First-principles data

rock-salt HfN [Fm-3m], C substituting for N, 1 in 16 / RPBE (remark: doubtful: it includes the strain energy of another functional's geometry) / substitutional energy 0.61 eV